Formula, Symmetry, Functional, Remark, Formation energy [eV per atom]
NiCu8In5 intermetallic, No. 38, r2SCAN+rVV10, doubtful: it includes the strain energy of another functional's geometry, 0.04
Co4Pt5 intermetallic, No. 139, PBEsol, -, -0.06